Simulation summary

With rev-vdW-DF2, we obtain for the band of the rock of CH3 bonded to N (mixed with the antisymmetric deformation of CH3 bonded to N; the highest in wavenumber of 3 such; 3 modes per cell) at the reacting site after the step B-O-H* + Hf(NMe2)4 → B-O-Hf(NMe2)3* + HNMe2 (earlier: BCl3 binds at O-H and loses Cl as HCl, then H2O replaces the grafted group's Cl with OH, releasing HCl (twice)) on hydroxylated (101) face of α-cristobalite SiO2 with 4.9 OH nm⁻² present as single silanols (computational cell 1.6 nm² in area) (remark: not checked against measurements; the product may have lower forms) an infrared intensity (per cell, field normal to the surface) of 28 km/mol.